DFT results

With r2SCAN+rVV10, we obtain for the (101) face of Ga2GeTe (space group P-4m2) (remark: may be polar) a surface formation energy of 0.8 J/m².
Calculations on the (001) face of Ga3CuAs2Te2 (space group P-4m2) with r2SCAN meta-GGA (remark: may be polar) yield a surface formation energy of 1.0 J/m².
With r2SCAN meta-GGA, we obtain for the (001) surface of Pt3ZnB (space group Cmcm) a surface formation energy of 1.5 J/m².
Calculations on the (001) face of AuSi (space group Cmcm) with r2SCAN meta-GGA yield a surface formation energy of 0.9 J/m².